| Formula | Case | Method | Remark | Net s spin on the atom (in its PAW sphere) [electrons] | Net p spin on the atom (in its PAW sphere) [electrons] | Net d spin on the atom (in its PAW sphere) [electrons] |
|---|---|---|---|---|---|---|
| a-InGaZnO4 cooled at a rate of 270 × 10¹² K/s | Ga atom (neighbours O at 1.82, 1.86, 1.86 and 1.86 Å; nearest metal Zn at 2.97 Å; 4.38 Å from the defect) at an O vacancy (charge +1; the missing O was bonded to 2 In and 1 Zn; nearest metals Zn at 1.9 Å, In at 2.2 Å, In at 2.5 Å, Zn at 2.8 Å and Zn at 3.1 Å) | LAK on r2SCAN geometries | a learned potential made the glass; this form is never the stable one in HSE06 | 0.002 | 0.002 | 0.002 |